Computed values

| formula | symmetry | case | functional | result | experimental value |
|---|---|---|---|---|---|
| rhombohedral Be$_2$Zn$_2$Se$_3$Te | R3m | - | r2SCAN | mass per unit volume 4.986 g/cm3; mean nearest-neighbour distance 2.330 angstrom; lattice parameter a 3.918 angstrom; cell length c 38.58 angstrom; mean bond length between the Be site and its 4 nearest neighbours 2.325 angstrom | - |
| NbSi3C4 | P3m1 | - | r2SCAN | mass per unit volume 4.137 g/cm3; mean nearest-neighbour distance 1.918 angstrom; lattice parameter a 3.134 angstrom; cell length c 10.63 angstrom; mean bond length between the Nb site and its 4 nearest neighbours 2.076 angstrom | - |
| rock-salt MgSe | - | +4.5% biaxial strain in the (110) plane | r2SCAN | mass per unit volume 3.932 g/cm3; mean nearest-neighbour distance 2.767 angstrom; minimum distance from Mg to its nearest neighbors 2.767 angstrom; first-shell Mg bond distance (max.) 2.855 angstrom; out-of-plane strain normal to (110) -2.045 % | unstrained MgSe (rock salt, Fm-3m): density = 4.2 g/cm³ |
| trigonal Cd$_2$Be$_2$STe$_3$ | P3m1 | - | r2SCAN | mass per unit volume 5.152 g/cm3; mean nearest-neighbour distance 2.525 angstrom; lattice parameter a 4.158 angstrom; cell length c 14.16 angstrom; mean bond length between the Be site and its 4 nearest neighbours 2.477 angstrom | - |
| Mg4LaAg | P4/mmm | - | r2SCAN | mass per unit volume 4.041 g/cm3; mean nearest-neighbour distance 3.045 angstrom; lattice parameter a 3.404 angstrom; cell length c 12.20 angstrom; mean bond length between the La site and its 12 nearest neighbours 3.468 angstrom | - |
| tetragonal SrAlSi | I4$_1$md | - | r2SCAN | mass per unit volume 3.242 g/cm3; mean nearest-neighbour distance 2.753 angstrom; lattice parameter a 4.431 angstrom; cell length c 14.89 angstrom; mean bond length between the Al site and its 3 nearest neighbours 2.520 angstrom | - |
| BeHgS2 | Cm | - | HSE06 | mass per unit volume 5.909 g/cm3; mean nearest-neighbour distance 2.215 angstrom; lattice parameter a 12.43 angstrom; lattice parameter b 3.710 angstrom; cell length c 6.744 angstrom; angle between the a and c axes of the conventional cell 98.22 deg | - |
| ordered Mg₀.₅Hg₀.₅S₀.₂₅Se₀.₂₅Te₀.₅ | Cmm2 | - | r2SCAN | mass per unit volume 5.633 g/cm3; mean nearest-neighbour distance 2.611 angstrom; lattice parameter a 8.870 angstrom; lattice parameter b 8.878 angstrom; cell length c 6.109 angstrom; mean bond length between the Mg site and its 4 nearest neighbours 2.659 angstrom | - |
| Hf4Pd | I4/mmm | - | r2SCAN | mass per unit volume 13.19 g/cm3; mean nearest-neighbour distance 2.959 angstrom; lattice parameter a 3.214 angstrom; cell length c 19.99 angstrom; mean bond length between the Hf site and its 14 nearest neighbours 3.249 angstrom | - |
| rhombohedral ScY$_2$Ga$_2$N$_5$ | R3m | - | HSE06 | mass per unit volume 4.919 g/cm3; mean nearest-neighbour distance 2.058 angstrom; lattice parameter a 3.443 angstrom; cell length c 42.65 angstrom; mean bond length between the Y site and its 4 nearest neighbours 2.211 angstrom | - |
| orthorhombic HfTaTi$_2$N$_4$ | Pmm2 | - | r2SCAN | mass per unit volume 10.28 g/cm3; mean nearest-neighbour distance 2.160 angstrom; lattice parameter a 2.999 angstrom; lattice parameter b 5.291 angstrom; cell length c 5.204 angstrom; mean bond length between the Ta site and its 6 nearest neighbours 2.187 angstrom | - |
| antifluorite Li$_2$O | - | +0.8% biaxial strain in the (110) plane | r2SCAN | mass per unit volume 2.049 g/cm3; mean nearest-neighbour distance 1.981 angstrom; minimum distance from Li to its nearest neighbors 1.981 angstrom; first-shell Li bond distance (max.) 1.996 angstrom; out-of-plane strain normal to (110) -0.331 % | unstrained Li2O (Fm-3m): density = 2 g/cm³ (293 K) |
| InPS4 | I222 | - | r2SCAN+D3(BJ) | mass per unit volume 2.990 g/cm3; mean nearest-neighbour distance 2.127 angstrom; lattice parameter a 5.813 angstrom; lattice parameter b 6.143 angstrom; cell length c 8.524 angstrom; mean bond length between the In site and its 4 nearest neighbours 2.476 angstrom | InPS4 (tetragonal, I-4): density = 3.177 g/cm³ (calculated from X-ray cell) |
| Mg2SeI2 | P-3m1 | - | r2SCAN+D3(BJ) | mass per unit volume 4.516 g/cm3; mean nearest-neighbour distance 2.816 angstrom; lattice parameter a 4.005 angstrom; cell length c 10.10 angstrom; mean bond length between the I site and its 3 nearest neighbours 2.876 angstrom | - |
| orthorhombic La$_4$Au$_2$Zn$_3$Ag$_3$ | Fmm2 | - | r2SCAN | mass per unit volume 8.527 g/cm3; mean nearest-neighbour distance 2.852 angstrom; lattice parameter a 7.570 angstrom; lattice parameter b 9.316 angstrom; cell length c 16.23 angstrom; mean separation ⟨d⟩ between silver and its 3 closest neighbors 2.731 angstrom | - |
| lithium gold lead telluride (LiAuPbTe₂) | P2/c, monoclinic | - | r2SCAN | mass per unit volume 7.382 g/cm3; mean nearest-neighbour distance 2.775 angstrom; lattice parameter a 7.768 angstrom; lattice parameter b 4.915 angstrom; cell length c 7.993 angstrom; angle between the a and c axes of the conventional cell 100.8 deg | - |